Calculated properties

With transition-state theory on rev-vdW-DF2//r2SCAN+rVV10, we obtain for the reaction PH2C(CH3)3(g) → PHC(CH3)3* + H* (dissociative adsorption) at two bonded surface atoms (bare Si and bare Si) on Si(110) surface with its remaining dangling bonds terminated by H (A = 1.25 nm² per surface cell) (remark: r2SCAN+rVV10 missed its lab check on barriers) a lg(k/s⁻¹), adsorbed state → TS, at 400 °C of 8.5, a lg(k/s⁻¹), adsorbed state → TS, at 600 °C of 9.6, a lg(k/s⁻¹), adsorbed state → TS, at 800 °C of 10.3 and a lg(k/s⁻¹), adsorbed state → TS, at 1000 °C of 10.8.
With transition-state theory on rev-vdW-DF2//r2SCAN+rVV10, we obtain for the reaction N-H* + Hf(NEtMe)4 → N-Hf(NEtMe)3* + HNEtMe (first ligand exchange) on α-cristobalite SiO2(101) with 4.9 NH2 per nm² (1.63 nm² cell) (remark: r2SCAN+rVV10 missed its lab check on barriers; the surface is metastable, as it has a lower form) a lg(k/s⁻¹), adsorbed state → TS, at 100 °C of 4.6, a lg(k/s⁻¹), adsorbed state → TS, at 200 °C of 6.3, a lg(k/s⁻¹), adsorbed state → TS, at 300 °C of 7.3 and a lg(k/s⁻¹), adsorbed state → TS, at 400 °C of 8.1.
Calculations on the reaction Ge2H6(g) → GeH3* + GeH3* (dissociative adsorption; GeH3 goes to the Si atom and GeH3 to the Ge atom) at the two atoms of one dimer (bare Si and bare Ge) on Si(001)-(2×1):H surface, apart from the reacting sites (A = 2.36 nm² per surface cell) with transition-state theory on ωB97M-V//r2SCAN+rVV10 (remark: r2SCAN+rVV10 missed its lab check on barriers; a lower path may exist) yield a lg(k/s⁻¹), adsorbed state → TS, at 800 °C of 8.5 and a lg(k/s⁻¹), adsorbed state → TS, at 1000 °C of 9.1.